Simulation summary

compound & case & functional & result \\
\hline
transition state of the gas-phase ligand exchange TiH(N(CH3)2)2Cl + SiH4 → TiH2(N(CH3)2)2 + SiH3Cl & singlet path, step 1 of 2 & ωB97X-D3(BJ) & magnitude of the imaginary wavenumber 51 cm^-1; Ti–Si bond length (additional bond between the reactants) 3.04 Å; Mayer bond order for the additional inter-reactant Ti-Si bond 0.22; Hirshfeld charge of the first reactant fragment 0.12 e \\
transition state of the gas-phase ligand exchange Ir(Me-amd)(CO)2 + AlCl3 → IrCl(CO)2 + Al(Me-amd)Cl2 & singlet path, step 1 of 2; Me-amd: N,N'-dimethylacetamidinate & ωB97X-D3(BJ) & magnitude of the imaginary wavenumber 75 cm^-1; Hirshfeld charge of the first reactant fragment 0.24 e \\